Calculated properties

1. tetragonal BaNi₂P₂ (space group I4/mmm, #139): vdW-DF lowest zone-center optical phonon frequency (negative if imaginary) 80.73 cm^-1